DFT-r2SCAN run on Fe6In2SnPb3 in Imm2, at 6 gigapascals (remark: not the ground state) finished: average DOS within approximately ±0.4 eV of the Fermi level = 0.510 states/eV per atom, spin polarization near the Fermi level = -26.31 %, largest local spin magnetic moment μ_spin = 2.545 μB
SG4 run on AlGaIn6N6Sb2 in Cm finished: average DOS within approximately ±0.4 eV of the Fermi level = 0.203 states/eV per atom
DFT-HSE06 run on TiTa3Si2C6 in P3m1 finished: average DOS within approximately ±0.4 eV of the Fermi level = 0.178 states/eV per atom
AM05 run on FePt2Zn in Pmmm, spin spiral, turn angle 120° finished: average DOS within approximately ±0.4 eV of the Fermi level = 0.856 states/eV per atom, largest local spin magnetic moment μ_spin = 2.945 μB, total energy with respect to the ferromagnetically initialised state = 113.0 meV per Fe atom
DFT (LDA) run on Mg2Pt4AlGa3 in C2 finished: average DOS within approximately ±0.4 eV of the Fermi level = 0.356 states/eV per atom
DFT-r2SCAN run on TaTcIrAl in F-43m finished: average DOS within approximately ±0.4 eV of the Fermi level = 0.040 states/eV per atom
MVS run on Hf3Co6B3Si2Ge in Fmm2, -1.5% equibiaxial strain in (001) finished: average DOS within approximately ±0.4 eV of the Fermi level = 0.516 states/eV per atom
DFT (LDA) run on Co6Al5Ga3 in Pm, Pm order with 58% unlike pairs finished: average DOS within approximately ±0.4 eV of the Fermi level = 0.704 states/eV per atom